Relaxed structures from a DFT study of Au at the Σ3 (110) twist grain boundary in bcc Mo

They can include metastable forms and reference structures, such as a clean host or a free molecule. Learned potentials proposed many of the starting structures, and made any amorphous part.

A periodic cell (1 Au and 155 Mo atoms), relaxed in r2SCAN with the first 24 atoms held:
156
Lattice="7.7178 5.4573 0 -7.7178 5.4573 0 -1.2939 -1.0299 29.1011" pbc="T T T"
Mo -3.859 4.106 0.008
Mo 3.859 4.106 0.008
Mo -3.859 6.834 0.008
Mo 3.859 6.834 0.008
Mo -1.278 2.285 0.075
Mo 1.276 3.164 0.08
Mo -1.278 5.014 0.075
Mo 6.44 5.014 0.075
Mo -6.442 5.892 0.08
Mo 1.276 5.893 0.08
Mo -1.278 7.742 0.075
Mo 1.276 8.621 0.08
Mo -3.873 1.317 26.81
Mo 1.288 2.204 26.816
Mo -3.873 4.046 26.81
Mo 3.845 4.046 26.81
Mo -6.43 4.932 26.816
Mo 1.288 4.933 26.816
Mo -3.873 6.774 26.81
Mo 1.288 7.661 26.816
Mo -1.293 0.379 26.88
Mo -1.293 3.108 26.88
Mo -1.293 5.836 26.88
Mo -1.293 8.565 26.88
Mo -0.001 1.365 2.286
Mo 2.574 2.279 2.272
Mo -2.575 3.183 2.273
Mo -0.001 4.093 2.285
Mo -5.144 5.008 2.272
Mo 2.574 5.008 2.273
Mo -2.575 5.912 2.272
Mo 5.143 5.911 2.272
Mo -0.001 6.822 2.286
Mo 2.574 7.737 2.272
Mo -2.575 8.641 2.272
Mo -0.001 9.55 2.286
Mo -1.291 2.279 4.499
Mo 1.284 3.186 4.499
Mo -3.861 4.098 4.496
Mo 3.856 4.097 4.495
Mo -1.29 5.01 4.5
Mo 6.428 5.011 4.501
Mo -6.432 5.914 4.5
Mo 1.286 5.916 4.498
Mo -3.862 6.826 4.495
Mo 3.856 6.826 4.495
Mo -1.291 7.738 4.501
Mo 1.285 8.642 4.5
Mo -0.005 1.371 6.731
Mo 2.571 2.279 6.732
Mo -2.58 3.192 6.726
Mo -0.005 4.101 6.724
Mo -5.147 5.009 6.73
Mo 2.57 5.01 6.728
Mo -2.581 5.922 6.73
Mo 5.139 5.921 6.729
Mo -0.005 6.831 6.731
Mo 2.569 7.739 6.731
Mo -2.58 8.65 6.728
Mo -0.005 9.558 6.726
Mo 1.276 3.198 8.944
Mo -1.29 5.011 8.945
Mo -1.292 2.288 8.957
Mo -3.866 4.103 8.964
Mo 3.851 4.105 8.962
Mo 6.418 5.007 8.965
Mo -6.438 5.915 8.956
Mo 1.278 5.921 8.957
Mo -3.866 6.833 8.957
Mo 3.852 6.832 8.957
Mo -1.293 7.75 8.957
Mo 1.286 8.658 8.965
Mo -0.013 1.384 11.167
Mo 2.537 2.301 11.152
Mo -2.587 3.191 11.182
Mo -0.01 4.111 11.18
Mo -5.14 5.041 11.212
Mo 2.568 5.022 11.184
Mo -2.559 5.917 11.154
Mo 5.139 5.932 11.177
Mo -0.005 6.838 11.17
Mo 2.561 7.739 11.181
Mo -2.596 8.632 11.209
Mo -0.008 9.566 11.169
Mo -1.283 2.313 13.378
Mo 1.285 3.186 13.387
Mo -3.881 4.005 13.449
Mo 3.863 4.173 13.44
Mo -1.309 5.049 13.381
Mo 6.423 5.051 13.373
Mo -6.494 5.881 13.399
Mo 1.264 5.919 13.386
Mo -1.244 7.812 13.402
Mo 1.277 8.64 13.388
Au -3.873 6.818 13.478
Mo 3.851 6.818 13.451
Mo -0.005 1.297 15.681
Mo -2.586 2.192 15.747
Mo 2.586 3.062 15.728
Mo -0.006 4.029 15.681
Mo -2.592 4.929 15.732
Mo 5.131 4.92 15.747
Mo -0.009 6.758 15.69
Mo -0.006 9.486 15.694
Mo -5.146 3.076 15.767
Mo -5.162 5.786 15.753
Mo 2.571 5.812 15.753
Mo -2.562 7.661 15.764
Mo -1.289 0.374 17.947
Mo 1.283 2.197 17.938
Mo -1.29 3.107 17.935
Mo 3.854 4.007 17.95
Mo 1.283 4.917 17.933
Mo -1.29 5.828 17.945
Mo -3.862 4.013 17.953
Mo -6.445 4.926 17.959
Mo -3.859 6.737 17.962
Mo 3.857 6.736 17.96
Mo 1.279 7.652 17.951
Mo -1.282 8.562 17.96
Mo -0.008 1.29 20.162
Mo -2.575 2.202 20.166
Mo -5.152 3.104 20.17
Mo 2.565 3.106 20.167
Mo -0.005 4.016 20.161
Mo -2.573 4.927 20.171
Mo 5.144 4.928 20.171
Mo -5.149 5.836 20.163
Mo 2.568 5.831 20.166
Mo -0.004 6.744 20.162
Mo -2.575 7.656 20.165
Mo -0.005 9.476 20.167
Mo -1.292 0.385 22.401
Mo -3.862 1.295 22.396
Mo 1.279 2.198 22.395
Mo -1.29 3.111 22.402
Mo -3.864 4.025 22.396
Mo 3.855 4.023 22.396
Mo -6.441 4.928 22.395
Mo 1.278 4.928 22.396
Mo -1.292 5.84 22.401
Mo -3.863 6.753 22.397
Mo 1.279 7.653 22.396
Mo -1.29 8.568 22.402
Mo -0.008 1.299 24.619
Mo -2.577 2.203 24.619
Mo -5.152 3.118 24.607
Mo 2.565 3.118 24.607
Mo -7.726 4.028 24.618
Mo -0.008 4.028 24.617
Mo -2.575 4.93 24.619
Mo 5.141 4.931 24.618
Mo -5.152 5.846 24.609
Mo 2.566 5.845 24.608
Mo -0.008 6.756 24.619
Mo -2.576 7.659 24.619

A periodic cell (1 Au and 155 Mo atoms), relaxed in r2SCAN with the first 24 atoms held:
156
Lattice="7.7178 5.4573 0 -7.7178 5.4573 0 -1.2939 -1.0299 29.1011" pbc="T T T"
Mo -3.859 4.106 0.008
Mo 3.859 4.106 0.008
Mo -3.859 6.834 0.008
Mo 3.859 6.834 0.008
Mo -1.278 2.285 0.075
Mo 1.276 3.164 0.08
Mo -1.278 5.014 0.075
Mo 6.44 5.014 0.075
Mo -6.442 5.892 0.08
Mo 1.276 5.893 0.08
Mo -1.278 7.742 0.075
Mo 1.276 8.621 0.08
Mo -3.873 1.317 26.81
Mo 1.288 2.204 26.816
Mo -3.873 4.046 26.81
Mo 3.845 4.046 26.81
Mo -6.43 4.932 26.816
Mo 1.288 4.933 26.816
Mo -3.873 6.774 26.81
Mo 1.288 7.661 26.816
Mo -1.293 0.379 26.88
Mo -1.293 3.108 26.88
Mo -1.293 5.836 26.88
Mo -1.293 8.565 26.88
Mo -0.002 1.365 2.285
Mo 2.573 2.279 2.273
Mo -2.577 3.185 2.272
Mo -0.002 4.093 2.286
Mo -5.144 5.008 2.273
Mo 2.573 5.009 2.272
Mo -2.573 5.914 2.27
Mo 5.142 5.914 2.273
Mo -0.002 6.823 2.286
Mo 2.571 7.736 2.27
Mo -2.576 8.642 2.272
Mo -0.001 9.553 2.287
Mo -1.29 2.282 4.502
Mo 1.284 3.188 4.5
Mo -3.863 4.099 4.487
Mo 3.855 4.099 4.492
Mo -1.291 5.013 4.499
Mo 6.426 5.011 4.501
Mo -6.435 5.916 4.501
Mo 1.285 5.916 4.5
Mo -3.862 6.83 4.496
Mo 3.854 6.826 4.496
Mo -1.293 7.74 4.501
Mo 1.283 8.644 4.498
Mo -0.007 1.374 6.725
Mo 2.571 2.288 6.725
Mo -2.587 3.199 6.717
Mo -0.005 4.105 6.728
Mo -5.143 5.007 6.719
Mo 2.562 5 6.74
Mo -2.583 5.922 6.73
Mo 5.133 5.917 6.722
Mo -0.006 6.832 6.726
Mo 2.571 7.74 6.732
Mo -2.575 8.662 6.738
Mo -0.008 9.558 6.728
Mo -1.331 2.308 8.905
Mo -6.407 5.904 8.908
Mo 1.263 3.168 8.99
Mo -3.868 4.107 8.968
Mo 3.85 4.106 8.955
Mo -1.298 5.026 8.953
Mo 6.436 5.045 8.991
Mo 1.282 5.927 8.956
Mo -3.863 6.834 8.959
Mo 3.845 6.836 8.958
Mo -1.298 7.743 8.957
Mo 1.281 8.646 8.952
Au -0.012 1.388 11.191
Mo 2.628 2.312 11.189
Mo -2.569 3.186 11.182
Mo -0.02 4.166 11.176
Mo -5.172 5.031 11.185
Mo 2.551 5.017 11.185
Mo -2.585 5.929 11.19
Mo 5.071 5.902 11.191
Mo -0.009 6.841 11.177
Mo 2.566 7.745 11.191
Mo -2.573 8.656 11.184
Mo -0.001 9.517 11.174
Mo 1.244 3.154 13.342
Mo 6.457 5.077 13.337
Mo -1.33 2.386 13.446
Mo -1.284 5.059 13.384
Mo -6.413 5.869 13.45
Mo 1.274 5.914 13.396
Mo -1.29 7.78 13.391
Mo 1.27 8.637 13.392
Mo -3.872 4.088 13.455
Mo 3.849 4.088 13.464
Mo -3.857 6.819 13.451
Mo 3.839 6.816 13.451
Mo -0.001 1.301 15.699
Mo 2.563 3.095 15.731
Mo -0.003 4.03 15.682
Mo -2.583 4.922 15.74
Mo 5.141 4.925 15.72
Mo -0.006 6.764 15.686
Mo -0.006 9.498 15.682
Mo -2.598 2.195 15.767
Mo -5.147 3.092 15.754
Mo -5.131 5.823 15.777
Mo 2.577 5.819 15.762
Mo -2.591 7.658 15.752
Mo -1.29 0.376 17.943
Mo 1.279 2.207 17.944
Mo -1.289 3.106 17.948
Mo -6.44 4.932 17.949
Mo 1.278 4.931 17.943
Mo -1.289 5.834 17.946
Mo 1.277 7.662 17.947
Mo -1.291 8.566 17.942
Mo -3.862 4.016 17.963
Mo 3.855 4.016 17.953
Mo -3.861 6.747 17.957
Mo 3.854 6.74 17.958
Mo -0.007 1.293 20.161
Mo -2.575 2.203 20.17
Mo -5.151 3.109 20.166
Mo 2.565 3.109 20.165
Mo -0.006 4.021 20.162
Mo -2.575 4.934 20.167
Mo 5.142 4.933 20.167
Mo -5.153 5.839 20.169
Mo 2.565 5.837 20.165
Mo -0.007 6.751 20.162
Mo -2.575 7.663 20.166
Mo -0.008 9.479 20.162
Mo -1.292 0.385 22.404
Mo -3.864 1.298 22.397
Mo 1.277 2.202 22.397
Mo -1.291 3.114 22.403
Mo -3.863 4.027 22.397
Mo 3.854 4.027 22.395
Mo -6.441 4.93 22.397
Mo 1.277 4.929 22.396
Mo -1.291 5.843 22.402
Mo -3.864 6.756 22.397
Mo 1.277 7.659 22.396
Mo -1.292 8.572 22.402
Mo -0.008 1.301 24.619
Mo -2.577 2.204 24.619
Mo -5.153 3.119 24.607
Mo 2.565 3.119 24.607
Mo -7.725 4.029 24.619
Mo -0.009 4.029 24.619
Mo -2.577 4.933 24.618
Mo 5.141 4.932 24.618
Mo -5.152 5.847 24.608
Mo 2.565 5.847 24.607
Mo -0.008 6.758 24.617
Mo -2.576 7.661 24.618

A slab (1 Au and 155 Mo atoms), relaxed in r2SCAN with the first 24 atoms held:
156
Lattice="7.7178 5.4573 0 -7.7178 5.4573 0 0 0 39.62" pbc="T T F"
Mo 1.286 2.173 17.513
Mo -3.873 4.019 17.513
Mo 3.845 4.019 17.513
Mo -6.432 4.901 17.513
Mo 1.286 4.902 17.513
Mo -3.873 6.747 17.513
Mo 3.845 6.748 17.513
Mo 1.286 7.63 17.513
Mo -1.294 3.096 17.575
Mo -1.294 5.824 17.575
Mo 6.424 5.825 17.575
Mo -1.294 8.553 17.575
Mo 2.565 3.096 19.814
Mo -5.153 5.824 19.814
Mo 2.565 5.825 19.814
Mo 2.565 8.553 19.814
Mo -0.017 2.171 19.882
Mo -2.57 4.021 19.882
Mo 5.148 4.021 19.882
Mo -0.017 4.9 19.882
Mo -2.57 6.75 19.882
Mo 5.148 6.75 19.882
Mo -0.017 7.628 19.882
Mo -0.017 10.357 19.882
Au -5.153 5.825 6.246
Mo -0.094 1.339 6.518
Mo -2.593 2.175 6.484
Mo 2.537 3.184 6.515
Mo 0.005 4.017 6.484
Mo -2.493 4.853 6.518
Mo 5.131 4.919 6.513
Mo 2.565 5.824 6.469
Mo -0.001 6.73 6.513
Mo -2.597 7.629 6.512
Mo 2.593 8.466 6.515
Mo 0.01 9.478 6.512
Mo 1.29 2.169 8.603
Mo -3.877 4.023 8.603
Mo 3.84 4.018 8.612
Mo -6.461 4.907 8.648
Mo 1.273 4.922 8.635
Mo -1.288 5.815 8.623
Mo 6.418 5.834 8.623
Mo -3.845 6.742 8.648
Mo 3.857 6.728 8.635
Mo 1.29 7.632 8.613
Mo -1.294 8.553 8.6
Mo -1.294 3.096 8.652
Mo -0.009 1.28 10.864
Mo -2.583 2.194 10.857
Mo 2.562 3.097 10.859
Mo -0.004 3.998 10.857
Mo -2.578 4.913 10.864
Mo 5.143 4.911 10.862
Mo -5.153 5.825 10.857
Mo 2.565 5.825 10.871
Mo -0.012 6.739 10.862
Mo -2.578 7.648 10.851
Mo 2.568 8.552 10.859
Mo -0.009 9.459 10.851
Mo 1.278 2.183 13.091
Mo -1.294 3.096 13.101
Mo -3.865 4.009 13.091
Mo 3.856 4.006 13.089
Mo -6.438 4.914 13.082
Mo 1.277 4.911 13.094
Mo -1.295 5.828 13.094
Mo 6.425 5.821 13.094
Mo -3.867 6.735 13.082
Mo 3.853 6.738 13.094
Mo 1.275 7.643 13.089
Mo -1.294 8.553 13.109
Mo -0.008 1.277 15.316
Mo -2.577 2.184 15.313
Mo 2.567 3.094 15.305
Mo -0.01 4.008 15.313
Mo -2.579 4.915 15.316
Mo 5.137 4.916 15.321
Mo -5.152 5.825 15.303
Mo 2.565 5.825 15.3
Mo -0.007 6.733 15.321
Mo -2.577 7.643 15.313
Mo 2.564 8.556 15.305
Mo -0.01 9.463 15.313
Mo 1.281 1.279 22.077
Mo -1.294 3.096 22.089
Mo 1.281 4.008 22.077
Mo -3.868 4.913 22.077
Mo 3.85 4.913 22.077
Mo -1.294 5.825 22.089
Mo 6.424 5.825 22.089
Mo 1.281 6.737 22.077
Mo -3.868 7.642 22.077
Mo 3.849 7.641 22.077
Mo -1.294 8.553 22.089
Mo 1.281 9.465 22.077
Mo -0.006 2.184 24.304
Mo 2.565 3.096 24.298
Mo -2.581 4.008 24.304
Mo 5.136 4.008 24.304
Mo -0.006 4.912 24.304
Mo -5.152 5.825 24.298
Mo 2.565 5.825 24.298
Mo -2.581 6.737 24.304
Mo 5.136 6.737 24.304
Mo -0.006 7.641 24.304
Mo 2.566 8.553 24.298
Mo -0.006 10.37 24.304
Mo 1.281 1.276 26.533
Mo -1.294 3.096 26.533
Mo 1.281 4.005 26.533
Mo -3.868 4.916 26.533
Mo 3.85 4.916 26.533
Mo -1.294 5.825 26.534
Mo 6.424 5.825 26.534
Mo 1.281 6.733 26.533
Mo -3.868 7.645 26.533
Mo 3.85 7.645 26.533
Mo -1.294 8.553 26.533
Mo 1.281 9.462 26.533
Mo -0.008 2.186 28.763
Mo 2.565 3.096 28.761
Mo -2.579 4.006 28.763
Mo 5.138 4.006 28.763
Mo -0.008 4.915 28.763
Mo -5.152 5.825 28.761
Mo 2.565 5.825 28.761
Mo -2.579 6.735 28.763
Mo 5.138 6.735 28.763
Mo -0.008 7.643 28.763
Mo 2.565 8.553 28.761
Mo -0.008 10.372 28.763
Mo 1.279 1.277 31.005
Mo -1.294 3.096 31.004
Mo 1.279 4.006 31.005
Mo -3.866 4.915 31.005
Mo 3.852 4.915 31.005
Mo -1.294 5.825 31.005
Mo 6.424 5.825 31.005
Mo 1.279 6.734 31.005
Mo -3.866 7.644 31.005
Mo 3.852 7.644 31.005
Mo -1.294 8.553 31.004
Mo 1.279 9.463 31.005
Mo -0.007 2.186 33.131
Mo 2.565 3.096 33.132
Mo -2.58 4.007 33.131
Mo 5.138 4.006 33.131
Mo -0.007 4.914 33.131
Mo -5.152 5.825 33.132
Mo 2.565 5.825 33.132
Mo -2.58 6.735 33.131
Mo 5.138 6.735 33.131
Mo -0.007 7.643 33.131
Mo 2.565 8.553 33.132
Mo -0.007 10.372 33.131

A slab (1 Au and 156 Mo atoms), relaxed in r2SCAN with the first 24 atoms held:
157
Lattice="7.7178 5.4573 0 -7.7178 5.4573 0 0 0 39.62" pbc="T T F"
Mo 1.286 2.173 17.513
Mo -3.873 4.019 17.513
Mo 3.845 4.019 17.513
Mo -6.432 4.901 17.513
Mo 1.286 4.902 17.513
Mo -3.873 6.747 17.513
Mo 3.845 6.748 17.513
Mo 1.286 7.63 17.513
Mo -1.294 3.096 17.575
Mo -1.294 5.824 17.575
Mo 6.424 5.825 17.575
Mo -1.294 8.553 17.575
Mo 2.565 3.096 19.814
Mo -5.153 5.824 19.814
Mo 2.565 5.825 19.814
Mo 2.565 8.553 19.814
Mo -0.017 2.171 19.882
Mo -2.57 4.021 19.882
Mo 5.148 4.021 19.882
Mo -0.017 4.9 19.882
Mo -2.57 6.75 19.882
Mo 5.148 6.75 19.882
Mo -0.017 7.628 19.882
Mo -0.017 10.357 19.882
Mo -0.008 1.279 6.5
Mo -2.579 2.185 6.5
Mo 2.565 3.096 6.501
Mo -0.008 4.008 6.5
Mo -2.579 4.914 6.5
Mo 5.138 4.914 6.5
Mo -5.152 5.825 6.501
Mo 2.565 5.825 6.501
Mo -0.008 6.736 6.5
Mo -2.579 7.643 6.5
Mo 2.565 8.554 6.501
Mo -0.008 9.465 6.5
Mo 1.279 2.187 8.619
Mo -1.294 3.096 8.621
Mo -3.866 4.006 8.619
Mo 3.852 4.006 8.619
Mo -6.439 4.915 8.619
Mo 1.279 4.915 8.619
Mo -1.294 5.825 8.621
Mo 6.424 5.825 8.621
Mo -3.866 6.735 8.619
Mo 3.852 6.735 8.619
Mo 1.279 7.644 8.619
Mo -1.294 8.554 8.621
Mo -0.008 1.277 10.858
Mo -2.579 2.187 10.858
Mo 2.565 3.096 10.859
Mo -0.008 4.005 10.858
Mo -2.579 4.916 10.858
Mo 5.139 4.916 10.858
Mo -5.152 5.825 10.859
Mo 2.565 5.825 10.859
Mo -0.008 6.734 10.858
Mo -2.579 7.644 10.858
Mo 2.565 8.554 10.859
Mo -0.008 9.463 10.858
Mo 1.277 2.184 13.091
Mo -1.294 3.096 13.097
Mo -3.864 4.009 13.091
Mo 3.853 4.009 13.091
Mo -6.44 4.912 13.091
Mo 1.277 4.912 13.091
Mo -1.294 5.825 13.097
Mo 6.424 5.825 13.097
Mo -3.865 6.737 13.091
Mo 3.853 6.737 13.091
Mo 1.277 7.641 13.091
Mo -1.294 8.553 13.097
Mo -0.009 1.279 15.316
Mo -2.578 2.184 15.316
Mo 2.565 3.096 15.305
Mo -0.009 4.008 15.316
Mo -2.578 4.913 15.316
Mo 5.14 4.913 15.316
Mo -5.152 5.825 15.305
Mo 2.565 5.825 15.305
Mo -0.009 6.736 15.316
Mo -2.578 7.641 15.316
Mo 2.565 8.553 15.305
Mo -0.009 9.465 15.316
Mo 1.281 1.279 22.078
Mo -1.294 3.096 22.089
Mo 1.281 4.008 22.078
Mo -3.868 4.913 22.078
Mo 3.849 4.912 22.078
Mo -1.294 5.825 22.089
Mo 6.424 5.825 22.09
Mo 1.281 6.737 22.078
Mo -3.868 7.641 22.077
Mo 3.849 7.641 22.078
Mo -1.293 8.553 22.09
Mo 1.281 9.466 22.078
Mo -0.006 2.183 24.305
Mo 2.565 3.096 24.3
Mo -2.582 4.009 24.305
Mo 5.136 4.008 24.306
Mo -0.006 4.912 24.304
Mo -5.152 5.825 24.299
Mo 2.565 5.825 24.299
Mo -2.582 6.737 24.306
Mo 5.136 6.736 24.306
Mo -0.005 7.641 24.305
Mo 2.565 8.554 24.3
Mo -0.006 10.37 24.307
Mo 1.281 1.276 26.537
Mo -1.294 3.096 26.535
Mo 1.282 4.004 26.533
Mo -3.868 4.918 26.536
Mo 3.85 4.914 26.537
Mo -1.295 5.826 26.534
Mo 6.424 5.823 26.536
Mo 1.28 6.734 26.535
Mo -3.868 7.645 26.535
Mo 3.85 7.644 26.533
Mo -1.295 8.553 26.537
Mo 1.281 9.463 26.536
Mo -0.008 2.183 28.762
Mo 2.566 3.094 28.766
Mo -2.582 4.004 28.761
Mo 5.137 4.003 28.77
Mo -0.008 4.915 28.762
Mo -5.151 5.827 28.767
Mo 2.568 5.827 28.761
Mo -2.581 6.737 28.767
Mo 5.138 6.734 28.765
Mo -0.007 7.648 28.764
Mo 2.565 8.554 28.764
Mo -0.008 10.371 28.765
Mo 1.276 1.273 31.011
Mo -1.297 3.09 30.999
Mo 1.265 4.013 30.981
Mo -3.867 4.913 31.009
Mo 3.85 4.915 31.012
Mo -1.283 5.815 30.98
Mo 6.42 5.817 31.007
Mo 1.282 6.739 31.002
Mo -3.867 7.644 31.026
Mo 3.852 7.645 31.005
Mo -1.289 8.555 31.014
Mo 1.285 9.474 31.011
Mo -0.011 2.183 33.136
Mo 2.512 3.116 33.133
Mo -2.575 4.008 33.138
Mo -0.008 4.914 33.104
Mo 2.562 5.825 33.133
Mo -2.548 6.688 33.132
Mo 5.129 6.715 33.137
Mo -0.002 7.642 33.132
Mo 2.573 8.57 33.138
Mo -0.012 10.37 33.145
Mo 5.154 4.028 33.193
Mo -5.157 5.816 33.185
Au -3.718 7.854 35.249
